We ran DFT-r2SCAN on the nitrogen-selenium pair (N_{Si}–Se_{Si}) in diamond cubic Si (most stable configuration of each charge state) and found that its lowest eigenvalue of the elastic dipole tensor in charge state +1, with the Fermi level at the VBM (positive for lattice expansion) is -17.7 eV, its middle of the three eigenvalues of the elastic dipole P, charge state q = +1, Fermi level pinned at the VBM, P > 0 for expansion is -17.7 eV and its elastic dipole tensor, max. principal value (q = +1, EF at VBM, > 0 for expansion) is 6.0 eV.

When the band of the symmetric N-C stretch of CH3 bonded to N (3 modes per cell) at the reacting site after the step N-H* + Hf(NMe2)4 → N-Hf(NMe2)3* + HNMe2 on β-Si3N4(10-10) (NH2: 4.5 nm⁻², NH: 4.5 nm⁻²) (computational cell 1.3 nm² in area) is calculated with r2SCAN+rVV10 (remark: the product may have lower forms), the ⟨d⟩ of the stretching bonds is 1.446 angstrom, the Cartesian interatomic force constant along the bond is 20.3 eV/Å² and the band composition (share of the assigned motion) is 65 %.

We ran DFT-r2SCAN on Pca2₁ Hf0.5Zr0.5O2 with Si on 3.12% and Ce on 3.12% of the cation sites (no applied stress, Hf15Zr15SiCeO64 quasirandom supercell (one configuration), homogeneous reversal via polar-spacer layer interchange) (remark: not checked against measurements; another path to the same state is lower) and found that its energy barrier to polarisation reversal, ΔEb is 56.2 meV per formula unit.

When a lanthanum atom occupying a carbon lattice site in 4H-SiC (4H polytype, off-center La on the hexagonal C site, charge state +3, free-carrier scattering neglected, directionally averaged) is calculated with PBEsol (partly with r2SCAN force constants) + T-matrix and Boltzmann transport (remark: the same calculation in r2SCAN missed its lab check on dopants that give free carriers; the defect's scattering is probably a little low; from a small supercell, whose images affect the defect strongly), the lattice contribution to the thermal conductivity at 300 K with 1 × 10¹⁷ defects per cm³ is 419 W/(m·K), the κ_lat(300 K) at a defect concentration of 1×10¹⁸ cm⁻³ is 377 W/(m·K), the κL at 300 K with 1 × 10¹⁹ defects/cm³ is 243 W/(m·K) and the κ_latt(300 K) at a defect concentration of 1×10²⁰ cm⁻³ is 91.2 W/(m·K).

When the reaction Ti(CH3)Cl3* → Ti(CH3)Cl2* + Cl* on Si-terminated C54-TiSi2(111) precovered with 17.6 Ti per nm² (1.36 nm² cell) is calculated with rev-vdW-DF2 (remark: the program warned about an electronic state), the dTS(Ti-Cl), breaking bond is 3.44 angstrom, the transition-state imaginary-mode wavenumber with immobile slab atoms, sign dropped is 79 cm-1, the Bader charge on the adsorbate in the transition state (net) is -2.07 e and the ZPE difference between transition state and initial state is -0.02 eV.

When Cl-adsorbed Ag(111) (θ = 4.6 Cl/nm², initially adsorbate-free surface) (periodic surface cell, 0.86 nm² in area) is calculated with r2SCAN+rVV10, the Bader charge averaged over added chlorine atoms that occupy fcc hollow sites and bind 3 Ag each is -0.52 e and the average Cl-Ag bond length for added Cl at an fcc hollow site bonded to 3 Ag is 2.612 angstrom.

We ran r2SCAN on r2SCAN+rVV10 geometries on a surface Ir atom (bonded to 9 Ir, and to Cl of the adsorbate; 1.2 Å below the adsorbate-free surface's top heavy atom; one of 2 alike) beside reacted NbCl5 (split into Cl4Nb (on Ir and O) and Cl (on Ir)) on Ir(111)-(2×2) with 0.25 ML of O in fcc sites (θ = 0.98 nm⁻²) (remark: other products may be lower) and found that its net Bader charge of the iridium atom in the ground state is 0.16 e, its Bader charge of Ir with the core hole (hole charge included) is -0.03 e and its spread of initial-state Ir 4f7/2 binding-energy shifts over like sites (maximum minus minimum) is 0.09 eV.

We ran optB88-vdW//rev-vdW-DF2 on the reaction Ru(C2H5)Cp(CO)2* + O* → Ru(C2H5)(CO)2* + cyclo[CH(O)CHCHCHCH]* on Ru(0001) precovered with 7.5 O per nm² (slab area 1.59 × 10⁻¹⁴ cm² per cell) (remark: the same calculation in rev-vdW-DF2 missed its lab check on clean surfaces' barriers; an adsorbed state may be short-lived; the barrier may be far too high, as the path may not begin at the reactant's lowest pose; the barrier may be too low, as DFT didn't follow the whole path; DFT didn't follow the whole path) and found that its activation energy relative to the separately adsorbed reactants is 2.89 eV.

We ran DD-RSH-CAM on an iridium atom occupying a lithium lattice site in ferroelectric LiNbO3 (R3c, no. 161) (remark: spin-orbit coupling matters here, and is left out; less sure for a partly filled d or f shell) and found that its (5+/4+) CTL above the VBM is 1.90 eV, its (5+/4+) CTL below the CBM is 4.30 eV, its (4+/3+) CTL above the VBM is 2.35 eV, its (4+/3+) CTL below the CBM is 3.84 eV, its (3+/2+) CTL above the VBM is 2.84 eV and its (3+/2+) CTL below the CBM is 3.35 eV.

When a C atom (in a molecule with no bond to the surface; bonded to 3 H and O; one of 3 alike) of intact adsorbed SiPh(OMe)3 on hydroxylated α-Al2O3(0001), with 15.3 bridging OH per nm² (coverage 0.73 per nm²) is calculated with HSE06 ΔSCF on r2SCAN+rVV10 geometries (remark: not checked against measurements), the C 1s XPS binding-energy shift relative to C bonded to 3 H and O in gas-phase PTMS (phenyltrimethoxysilane) is -0.59 eV.

We ran PBEsol on HSE06 geometries on Al on Hf's site next to F on O's site in HfZrO4 (Pc) (polar orthorhombic phase, Hf and Zr in alternate (001) planes, charge -1, spin 1/2, on the O site with 2 Hf and 1 Zr at a mean 2.11 Å, about C1 symmetry, nucleus: Al with 5 O at 1.89 to 2.00 Å and 1 F at 1.93 Å, part of the defect, 4.05 Å from the atom with the most spin) and found that its aluminum-27 nuclear quadrupole coupling eQV_zz/h is 4.46 MHz and its N↑ − N↓ in the atom's Voronoi cell is 0.000 electrons.

We ran LAK on r2SCAN geometries on an In atom (bonded to 6 O; 3.67 Å from the defect) (the lower in coupling of 2 such) at an O vacancy with one H 2.7 Å away (charge -1; as H on metal; the missing O was bonded to 2 In and 1 Ga; the metals nearest to the vacant site are In at 1.5 Å, Ga at 1.7 Å, In at 2.9 Å, Zn at 3.2 Å and In at 3.3 Å) in amorphous 3:1:1 indium-gallium-zinc oxide (remark: such values missed their lab check, which had only other elements; a learned potential made the glass; metals trap two of the electrons, and in HSE06 such forms are almost never as stable as charge +1; includes a lasting rearrangement of the glass) and found that its ¹¹⁵In quadrupolar coupling constant C_Q is 155 MHz.

We ran HSE06 on r2SCAN geometries on a hydroxyl's O at interstitial H (charge +1) in amorphous 2:1:1 indium-gallium-zinc oxide (remark: such values missed their lab check; a learned potential made the glass; some sites aren't minima in HSE06; some sites include a lasting rearrangement of the glass) and found that its mean magnitude of the ¹⁷O quadrupolar coupling constant C_Q over the 3 sites coordinated by 1 In and 2 Zn is 4.49 MHz.

We ran DFT-r2SCAN on an additional F atom in a-Ru70Ta30 (in one cell, at the most stable site, with nearby atoms Ta 2.22, Ta 2.28, Ta 2.29, Ta 2.29, Ru 2.41 Å away) (remark: a most stable site has a host atom moved to another place, and a lower one may have been missed; a learned potential made the glass) and found that its F vibrational frequency (frozen host, lowest of three modes) is 246 cm-1, its ν2 of F (fixed host, ν1 ≤ ν2 ≤ ν3) is 283 cm-1 and its highest of the three normal-mode frequencies of fluorine in a rigid host is 348 cm-1.

We ran LAK on r2SCAN geometries on an O atom (bonded to 1 In and 2 Ga; 2.20 Å from the defect) at interstitial H (charge +1; as a hydroxyl; nearest metals Ga at 2.5 Å, In at 2.7 Å, Ga at 2.9 Å, In at 3.1 Å and Zn at 3.1 Å) in amorphous InGaZnO4 (cooled at 3 K/ps) (remark: such values missed their lab check; a learned potential made the glass; the sign means little, as η is near 1) and found that its ¹⁷O quadrupole coupling C_Q (eQV_zz/h) is -3.50 MHz.

We ran DFT-HSE06 on Li on C's site in C (Fd-3m) (net spin 2 μB at charge +1 and 3 μB at charge 0) (remark: the spin is unsure) and found that its (+/0) CTL above the VBM is 0.97 eV and its (+/0) CTL below the CBM is 4.33 eV.

When the reaction MoF6(g) + 3/2 SiHCl3(g) + 3/2 H2(g) → Mo(s) + 3/2 SiF4(g) + 9/2 HCl(g) is calculated with ωB97M-V with measured sublimation enthalpies (remark: this method missed its lab check), the ΔrH(298 K) is -5.01 eV.

When an adsorbed Al4 cluster on an α-cristobalite SiO2(101) slab with areal densities of 2.4 nm⁻² for OSi(CH3)3 and 2.4 nm⁻² for OH (lowest-energy isomer identified, without surface reaction) is calculated with HSE06+D3(BJ)//r2SCAN+rVV10 (remark: the same calculation in r2SCAN+rVV10 missed its lab check; may include a change of the surface itself; an atom lies within the surface; includes the cost of raising sunken adatoms to the surface; rests on an intact structure that is metastable against reacting with the surface), the energy gain per atom on clustering of isolated adatoms (positive if clustering is favourable) is 0.87 eV.

We ran harmonic transition-state theory on rev-vdW-DF2 on dissociation of I from adsorbed SiIOC(CH3)(CHC(CH3)(O)), leaving SiOC(CH3)(CHC(CH3)(O))* with I* also adsorbed, on the Co/Si-terminated (110) facet of CoSi2 (remark: this method missed its lab check on barriers; DFT didn't follow the whole path) and found that its log10 k_fwd (s⁻¹) at 200 °C is 8.9, its log10 k_fwd (s⁻¹) at 300 °C is 9.5, its log10 k_fwd (s⁻¹) at 400 °C is 10.0 and its log10 of the backward rate constant in site⁻¹ s⁻¹ at 300 °C and unit coverages is 9.2.

We ran r2SCAN with half a core hole on an O atom (of a hydroxyl; neighbours Zn at 2.01 Å (which has 4 O), Zn at 2.06 Å (4 O), Zn at 2.10 Å (4 O); H at 0.968 Å; 0.97 Å from the defect) at interstitial H (charge +1; as a hydroxyl; nearest metals Zn at 2.6 Å, Zn at 2.6 Å, Zn at 2.7 Å, Zn at 3.1 Å and Ga at 3.4 Å) in amorphous Ga-Zn-O with Ga:Zn = 1:5 (broadened by 1 eV, energy scale aligned to the experimental peak of ZnO) (remark: not checked against measurements; a learned potential made the glass; includes a lasting rearrangement of the glass) and found that its oxygen K-edge photoabsorption cross section at peak 1 of 3 is 1.17 Mb, its O K-edge XANES peak height (absolute cross section, 2nd of 3 peaks) is 0.95 Mb and its O K-edge XANES intensity at the top of peak 3 of 3 (as a cross section) is 0.78 Mb.

When an In atom (bonded to 5 O; 3.70 Å from the defect) at an O vacancy with one H 3.5 Å away (charge -1; as H on metal; the missing O was bonded to 1 In and 3 Zn; the metals nearest to the vacant site are Zn at 1.5 Å, Zn at 2.0 Å, Zn at 2.1 Å, In at 2.1 Å and In at 3.5 Å) in amorphous In-Zn-O with In:Zn = 1:3 is calculated with DFT-r2SCAN (remark: not checked against measurements; a learned potential made the glass; it may ionize in a larger cell; metals trap two of the electrons, and in HSE06 such forms are almost never as stable as charge +1; without the cell's charged background, about 0.2 eV higher per unit of positive charge; with the core hole its sign may differ), the initial-state In 1s core-level shift (CLS) from the mean In binding energy in the defect-free film is 0.28 eV and the initial-state chemical shift of the In 1s XPS binding energy from the same atom's defect-free value is -0.15 eV.

When Sb on S's site in galena (PbS) (Fm-3m) is calculated with DFT-HSE06, the nearest-neighbour distance dNN of Sb (neighbour: Pb), charge -1 is 3.00 angstrom and the displacement of Sb from the lattice site in charge state -1 is 0.02 angstrom.

We ran HSE06 (partly with r2SCAN force constants) + T-matrix and Boltzmann transport on a strontium atom occupying a gallium lattice site in monoclinic Ga2O3 (q = -1 defects on Ga(oct) sites at 1E20/cm³, excl. free-carrier scattering) (remark: the same calculation in r2SCAN missed its lab check on dopants that give free carriers; the defect's scattering is probably a little low; the longest shear waves are probably too slow) and found that its average inverse relaxation time for phonon-defect scattering at 1 THz is 0.58 ns⁻¹.

We ran DFT-PBEsol on zinc blende Zn0.67Mg0.33O with S on 8.33% of the anion sites (relaxed lattice parameters and positions (zero stress), one Zn32Mg16O44S4 SQS, no configurational averaging) (remark: not checked against measurements) and found that its energy above the wurtzite phase is 22.8 meV per formula unit.